{"compound": "aqueous cleavage of the Si-H bond of Si(SiH3)3-H (a cluster model of silicon) by HF with acetic acid", "system": "3 further explicit waters, etchant at 1 mol/L, its parts already together, direct path with no adduct", "method": "PBE0-D3(BJ)/SMD//B3LYP-D4", "remark": "this method missed its lab check", "Gibbs free energy barrier at 25 °C (largest rise from the reactants or any preceding minimum) [kJ mol⁻¹]": 89.2, "log10 of the per-bond transition state theory rate in s⁻¹ at 25 °C with 1 M preformed etchant complex": -2.8}
{"compound": "attack of OH⁻ on Si(CH3)3-OSi(OH)3 (a cluster representing a silylated oxide or low-κ dielectric film) that breaks the Si–O bond in water", "system": "3 further explicit waters, etchant at 1 mol/L, associative path", "method": "ωB97M-V/SMD//B3LYP-D4", "remark": "this method missed its lab check", "Gibbs free energy barrier at 25 °C (largest rise from the reactants or any preceding minimum) [kJ mol⁻¹]": 79.5, "common logarithm of the transition-state theory (TST) rate per bond per second in 1 molar etchant at 25 °C": -1.1, "log k2 (Eyring, per bond, k2 in M⁻¹ s⁻¹, 25 °C, infinite dilution)": 0.7}
{"compound": "Sn–O bond-breaking reaction of HCl with the Sn(OH)3-OSn(OH)2CH3 cluster (Sn-oxo photoresist model) in water", "system": "3 further explicit waters, etchant at 1 mol/L, its parts already together, a path on which the metal first binds the new group", "method": "LC-ωPBE-D3(BJ)/SMD//B3LYP-D4", "remark": "this method missed its lab check; the metal has fewer neighbors than in many solids, so may react far more easily than its film; the metal may hold too few waters; ωB97M-V's barriers on metals are below measured ones; forms with a further bridge, which can be much lower, were left out", "Gibbs free energy barrier at 25 °C (largest rise from the reactants or any preceding minimum) [kJ mol⁻¹]": 29.1, "log10 of the per-bond transition state theory rate in s⁻¹ at 25 °C with 1 M preformed etchant complex": 7.7}
{"compound": "the aqueous cleavage of the Si-Si bond of Si(SiH3)F2-SiH3 (a cluster model of silicon) by HF", "system": "1 further explicit water, etchant at 1 mol/L, direct path with no adduct", "method": "ωB97M-V/C-PCM//B3LYP-D4", "remark": "this method missed its lab check", "Gibbs free energy barrier at 25 °C (largest rise from the reactants or any preceding minimum) [kJ mol⁻¹]": 137.0, "common logarithm of the transition-state theory (TST) rate per bond per second in 1 molar etchant at 25 °C": -11.2}
{"compound": "HF-aided reaction of Si(NH2)3-NH2 (SiN cluster model) with liquid water to break the Si-N bond", "system": "3 further explicit waters, etchant at 1 mol/L, associative path", "method": "r²SCAN-D4/SMD//B3LYP-D4", "remark": "this method missed its lab check; ωB97M-V's Si-N barriers are far below those from measured etch rates", "free energy of activation ΔG_act (25 °C, max. rise from reactants or any prior minimum, even off-path) [kJ mol⁻¹]": 64.1, "common logarithm of the transition-state theory (TST) rate per bond per second in 1 molar etchant at 25 °C": 1.6}
{"compound": "HCl-induced Si–O bond scission in Si(CH3)(OH)2–OSiH3 (low-k OSG cluster model) in water", "system": "3 further explicit waters, etchant at 1 mol/L, its parts already together, associative path", "method": "LC-ωPBE-D3(BJ)/SMD//B3LYP-D4", "remark": "this method missed its lab check", "Gibbs free energy barrier at 25 °C (largest rise from the reactants or any preceding minimum) [kJ mol⁻¹]": 84.2, "log10 of the per-bond transition state theory rate in s⁻¹ at 25 °C with 1 M preformed etchant complex": -2.0}
{"compound": "Si-Si scission by H2O(l) (Si model cluster: Si(OH)3-SiH3)", "system": "4 further explicit waters, in pure water, associative path", "method": "PBE0-D3(BJ)/SMD//B3LYP-D4", "remark": "this method missed its lab check", "Gibbs free energy barrier at 25 °C (largest rise from the reactants or any preceding minimum) [kJ mol⁻¹]": 88.6, "log10 of the per-bond transition state theory rate in s⁻¹ at 25 °C in pure H2O": -2.7}
{"compound": "attack of H3PO4(aq) that breaks the Si–N bond of Si(NH2)F2-N(SiH3)2 (a cluster representing silicon nitride)", "system": "3 further explicit waters, etchant at 1 mol/L, an alternative to the lowest path found, associative path", "method": "ωB97M-V/SMD//B3LYP-D4", "remark": "this method missed its lab check; ωB97M-V's Si-N barriers are far below those from measured etch rates", "Gibbs free energy barrier at 25 °C (largest rise from the reactants or any preceding minimum) [kJ mol⁻¹]": 53.1}
{"compound": "low-k OSG hydrolysis in water with NH3 assisting (cluster SiF3-CH3, Si-C bond broken)", "system": "3 further explicit waters, etchant at 1 mol/L, associative path", "method": "LC-ωPBE-D3(BJ)/SMD//B3LYP-D4", "remark": "this method missed its lab check", "Gibbs free energy barrier at 25 °C (largest rise from the reactants or any preceding minimum) [kJ mol⁻¹]": 141.0, "common logarithm of the transition-state theory (TST) rate per bond per second in 1 molar etchant at 25 °C": -11.9}
{"compound": "attack of aqueous HF, accompanied by HCl, that breaks the Si–Si bond of the Si cluster model SiH2(SiH3)-SiH3", "system": "3 further explicit waters, etchant at 1 mol/L, its parts already together, direct path with no adduct", "method": "ωB97M-V/C-PCM//B3LYP-D4", "remark": "this method missed its lab check", "Gibbs free energy barrier at 25 °C (largest rise from the reactants or any preceding minimum) [kJ mol⁻¹]": 145.7, "log10 of the per-bond transition state theory rate in s⁻¹ at 25 °C with 1 M preformed etchant complex": -12.7}
{"compound": "breaking of the Si-Ge bond in a cluster model of SiGe, SiH(GeH3)(SiH3)-GeH3, on reaction with HF2⁻ in the aqueous phase", "system": "3 further explicit waters, etchant at 1 mol/L, associative path", "method": "r²SCAN-D4/SMD//B3LYP-D4", "remark": "this method missed its lab check; ωB97M-V's barriers for Ge and SiGe are far above those from measured etch rates", "Gibbs free energy barrier at 25 °C (largest rise from the reactants or any preceding minimum) [kJ mol⁻¹]": 93.7, "common logarithm of the transition-state theory (TST) rate per bond per second in 1 molar etchant at 25 °C": -3.6}
{"compound": "the aqueous cleavage of the Si-O bond of SiF2-O in the ring SiF2O(SiH2O)4 (a cluster model of SiO2) by F⁻", "system": "3 further explicit waters, etchant at 1 mol/L, an alternative to the lowest path found, associative path", "method": "ωB97M-V/SMD//B3LYP-D4", "remark": "this method missed its lab check", "Gibbs free energy barrier at 25 °C (largest rise from the reactants or any preceding minimum) [kJ mol⁻¹]": 49.9}
{"compound": "Si–O scission in Si(OH)3-OH by H2PO4⁻(aq)", "system": "3 further explicit waters, etchant at 1 mol/L, associative path", "method": "LC-ωPBE-D3(BJ)/SMD//B3LYP-D4", "remark": "this method missed its lab check", "Gibbs free energy barrier at 25 °C (largest rise from the reactants or any preceding minimum) [kJ mol⁻¹]": 55.3, "common logarithm of the transition-state theory (TST) rate per bond per second in 1 molar etchant at 25 °C": 3.1}
{"compound": "the aqueous cleavage of the Ga-Sb bond of Ga(OH)2(H2O)-SbH2 (a cluster model of GaSb) by acid hydrolysis with H3O⁺", "system": "3 further explicit waters, etchant at 1 mol/L, hydrolysis", "method": "ωB97M-V/C-PCM//B3LYP-D4", "remark": "this method missed its lab check; the metal has fewer neighbors than in many solids, so may react far more easily than its film; the metal may hold too few waters; ωB97M-V's barriers on metals are below measured ones", "Gibbs free energy barrier at 25 °C (largest rise from the reactants or any preceding minimum) [kJ mol⁻¹]": 115.7, "common logarithm of the transition-state theory (TST) rate per bond per second in 1 molar etchant at 25 °C": -7.5}
{"compound": "Ge–Si bond-breaking reaction of the SiGe model cluster Ge(SiH3)(OH)2-SiH3 with HF and AcOH in water", "system": "3 further explicit waters, etchant at 1 mol/L, its parts already together, an alternative to the lowest path found, associative path", "method": "ωB97M-V/SMD//B3LYP-D4", "remark": "this method missed its lab check; rough, as a constrained structure stands in for a saddle; ωB97M-V's barriers for Ge and SiGe are far above those from measured etch rates", "Gibbs free energy barrier at 25 °C (largest rise from the reactants or any preceding minimum) [kJ mol⁻¹]": 146.4}
{"compound": "breaking of the Al-N bond in a cluster model of AlN, Al(OH)2(H2O)-NHAl(OH)2(H2O), on reaction with H2PO4⁻ in the aqueous phase", "system": "3 further explicit waters, etchant at 1 mol/L, an alternative to the lowest path found, a path on which the metal first binds the new group", "method": "PBE0-D3(BJ)/SMD//B3LYP-D4", "remark": "this method missed its lab check; the metal has fewer neighbors than in many solids, so may react far more easily than its film; the metal may hold too few waters; ωB97M-V's barriers on metals are below measured ones; forms with a further bridge, which can be much lower, were left out", "Gibbs free energy barrier at 25 °C (largest rise from the reactants or any preceding minimum) [kJ mol⁻¹]": 43.4}
{"compound": "H3PO4-aided reaction of Si(NHSiH3)2(OH)-NHSiH3 (SiN cluster model) with liquid water to break the Si-N bond", "system": "3 further explicit waters, etchant at 1 mol/L, an alternative to the lowest path found, associative path", "method": "LC-ωPBE-D3(BJ)/SMD//B3LYP-D4", "remark": "this method missed its lab check; ωB97M-V's Si-N barriers are far below those from measured etch rates", "Gibbs free energy barrier at 25 °C (largest rise from the reactants or any preceding minimum) [kJ mol⁻¹]": 60.7}
{"compound": "aqueous cleavage of the Si-As bond of Si(OH)3-AsH2 (a cluster model of arsenic-doped silicon) by F⁻", "system": "3 further explicit waters, etchant at 1 mol/L, associative path", "method": "PBE0-D3(BJ)/SMD//B3LYP-D4", "remark": "this method missed its lab check", "Gibbs free energy barrier at 25 °C (largest rise from the reactants or any preceding minimum) [kJ mol⁻¹]": 45.9, "common logarithm of the transition-state theory (TST) rate per bond per second in 1 molar etchant at 25 °C": 4.8}
{"compound": "the aqueous cleavage of the Ge-O bond of GeH2(SiH3)-OH (a cluster model of SiGe) by H3PO4", "system": "3 further explicit waters, etchant at 1 mol/L, an alternative to the lowest path found, associative path", "method": "LC-ωPBE-D3(BJ)/SMD//B3LYP-D4", "remark": "this method missed its lab check; rough, as a constrained structure stands in for a saddle", "Gibbs free energy barrier at 25 °C (largest rise from the reactants or any preceding minimum) [kJ mol⁻¹]": 57.7}
{"compound": "Si-Si scission by H2O(l) (Si model cluster: SiH2(OH)-SiF3)", "system": "3 further explicit waters, in pure water, an alternative to the lowest path found, associative path", "method": "ωB97M-V/C-PCM//B3LYP-D4", "remark": "this method missed its lab check; the vibrations don't confirm a saddle", "Gibbs free energy barrier at 25 °C (largest rise from the reactants or any preceding minimum) [kJ mol⁻¹]": 61.8}
{"compound": "Si–Si bond scission in Si(SiH3)(OH)2-SiH3 (Si cluster model) by aqueous F⁻ in the presence of NH4⁺", "system": "3 further explicit waters, etchant at 1 mol/L, its parts already together, an alternative to the lowest path found, associative path", "method": "LC-ωPBE-D3(BJ)/SMD//B3LYP-D4", "remark": "this method missed its lab check", "Gibbs free energy barrier at 25 °C (largest rise from the reactants or any preceding minimum) [kJ mol⁻¹]": 67.2}
{"compound": "aqueous-phase attack of the OH⁻ ion that cleaves the Si–N bond of Si(NH2)F2-NH2 (a cluster representing silicon nitride)", "system": "3 further explicit waters, etchant at 1 mol/L, associative path", "method": "LC-ωPBE-D3(BJ)/SMD//B3LYP-D4", "remark": "this method missed its lab check; ωB97M-V's Si-N barriers are far below those from measured etch rates", "Gibbs free energy barrier at 25 °C (largest rise from the reactants or any preceding minimum) [kJ mol⁻¹]": 48.5, "common logarithm of the transition-state theory (TST) rate per bond per second in 1 molar etchant at 25 °C": 4.3}
{"compound": "aqueous cleavage of the Si-Cl bond of Si(OSiH3)3-Cl (a cluster model of SiO2 with leftover Cl) by acid hydrolysis with H3O⁺", "system": "3 further explicit waters, etchant at 1 mol/L, associative path", "method": "PBE0-D3(BJ)/SMD//B3LYP-D4", "remark": "this method missed its lab check; probably too high, as the hydronium must stay beside the bond", "Gibbs free energy barrier at 25 °C (largest rise from the reactants or any preceding minimum) [kJ mol⁻¹]": 82.5, "common logarithm of the transition-state theory (TST) rate per bond per second in 1 molar etchant at 25 °C": -1.7}
{"compound": "acid hydrolysis of the Hf–O bond in the HfO2 cluster model Hf(OH)3-OHf(OH)3 by aqueous H3O⁺", "system": "no further explicit waters, etchant at 1 mol/L, hydrolysis", "method": "ωB97M-V/C-PCM//B3LYP-D4", "remark": "this method missed its lab check; the metal has fewer neighbors than in many solids, so may react far more easily than its film; the metal may hold too few waters; with so few waters the separated reactants lie too high, so the etchant seems too reactive; ωB97M-V's barriers on metals are below measured ones; forms with a further bridge, which can be much lower, were left out", "Gibbs free energy barrier at 25 °C (largest rise from the reactants or any preceding minimum) [kJ mol⁻¹]": 107.8, "common logarithm of the transition-state theory (TST) rate per bond per second in 1 molar etchant at 25 °C": -6.1}
{"compound": "aqueous-phase scission of the silicon–oxygen bond in Si(OSiH3)(OH)2-OSiH3 (a molecular model for SiO2) by HCl", "system": "3 further explicit waters, etchant at 1 mol/L, its parts already together, an alternative to the lowest path found, direct path with no adduct", "method": "ωB97M-V/SMD//B3LYP-D4", "remark": "this method missed its lab check", "Gibbs free energy barrier at 25 °C (largest rise from the reactants or any preceding minimum) [kJ mol⁻¹]": 88.6}
{"compound": "Si–O cleavage reaction Si(CH3)(OH)2–OSiH3 + HF2⁻ + NH4⁺ in water (cluster model of low-κ OSG)", "system": "3 further explicit waters, etchant at 1 mol/L, its parts already together, associative path", "method": "r²SCAN-D4/SMD//B3LYP-D4", "remark": "this method missed its lab check", "Gibbs free energy barrier at 25 °C (largest rise from the reactants or any preceding minimum) [kJ mol⁻¹]": 60.7, "log10 of the per-bond transition state theory rate in s⁻¹ at 25 °C with 1 M preformed etchant complex": 2.2}
{"compound": "attack of H3PO4(aq) that breaks the Si–N bond of Si(NHSiH3)2(NH2)-NHSiH3 (a cluster representing silicon nitride)", "system": "3 further explicit waters, etchant at 1 mol/L, associative path", "method": "ωB97M-V/C-PCM//B3LYP-D4", "remark": "this method missed its lab check; ωB97M-V's Si-N barriers are far below those from measured etch rates", "Gibbs free energy barrier at 25 °C (largest rise from the reactants or any preceding minimum) [kJ mol⁻¹]": 36.3, "common logarithm of the transition-state theory (TST) rate per bond per second in 1 molar etchant at 25 °C": 6.4}
{"compound": "aqueous cleavage of the Ge-O bond of GeH(GeH3)2-OH (a cluster model of germanium) by H2O2 (keeping its O-O bond)", "system": "3 further explicit waters, etchant at 1 mol/L, associative path", "method": "ωB97M-V/C-PCM//B3LYP-D4", "remark": "this method missed its lab check", "Gibbs free energy barrier at 25 °C (largest rise from the reactants or any preceding minimum) [kJ mol⁻¹]": 106.7, "common logarithm of the transition-state theory (TST) rate per bond per second in 1 molar etchant at 25 °C": -5.9}
{"compound": "the aqueous cleavage of the Si-F bond of Si(SiH3)3-F (a cluster model of silicon after a halogen's etch) by water (helped by NH3)", "system": "3 further explicit waters, etchant at 1 mol/L, associative path", "method": "LC-ωPBE-D3(BJ)/SMD//B3LYP-D4", "remark": "this method missed its lab check", "Gibbs free energy barrier at 25 °C (largest rise from the reactants or any preceding minimum) [kJ mol⁻¹]": 33.8, "common logarithm of the transition-state theory (TST) rate per bond per second in 1 molar etchant at 25 °C": 6.9}
{"compound": "aqueous cleavage of the Si-C bond of Si(OH)3-CH2SiH3 (a cluster model of SiC or SiCO) by water (helped by ethylenediamine)", "system": "3 further explicit waters, etchant at 1 mol/L, an alternative to the lowest path found, associative path", "method": "ωB97M-V/C-PCM//B3LYP-D4", "remark": "this method missed its lab check", "Gibbs free energy barrier at 25 °C (largest rise from the reactants or any preceding minimum) [kJ mol⁻¹]": 140.4}
{"compound": "aqueous-phase scission of the gallium–phosphorus bond in Ga(OH)2(H2O)-PH2 (a molecular model for GaP) by HF", "system": "3 further explicit waters, etchant at 1 mol/L, a path on which the metal first binds the new group", "method": "ωB97M-V/C-PCM//B3LYP-D4", "remark": "this method missed its lab check; the metal has fewer neighbors than in many solids, so may react far more easily than its film; the metal may hold too few waters; ωB97M-V's barriers on metals are below measured ones", "Gibbs free energy barrier at 25 °C (largest rise from the reactants or any preceding minimum) [kJ mol⁻¹]": 76.4, "common logarithm of the transition-state theory (TST) rate per bond per second in 1 molar etchant at 25 °C": -0.6}
{"compound": "Si-Ge cleavage by aqueous HF/HCl in a Si(GeH3)(OH)2-GeH3 cluster representing SiGe", "system": "3 further explicit waters, etchant at 1 mol/L, its parts already together, associative path", "method": "ωB97M-V/SMD//B3LYP-D4", "remark": "this method missed its lab check; ωB97M-V's barriers for Ge and SiGe are far above those from measured etch rates", "Gibbs free energy barrier at 25 °C (largest rise from the reactants or any preceding minimum) [kJ mol⁻¹]": 66.9, "log10 of the per-bond transition state theory rate in s⁻¹ at 25 °C with 1 M preformed etchant complex": 1.1}